hybrid DFT (HSE06) gives IrNiCu4 (space group P4/mmm) a theoretical E_g of 0.00 eV.